First-principles data

cubic LiBeSb [No. 216], (210) facet by r²SCAN+rVV10 => E_surf 1.10 J m-2
hexagonal ScAlO3 [No. 194], (10-12) facet by r²SCAN => E_surf 1.64 J m-2